| compound | space group | functional | remark | ΔH_mix relative to K2MgZrS4 (P2/m) and K2MgZrSe4 (P2/m) [meV atom⁻¹] |
|---|---|---|---|---|
| K2MgZrSe2S2 | P2/m | PBEsol0 | doubtful: it includes the strain energy of another functional's geometry | 2.782 |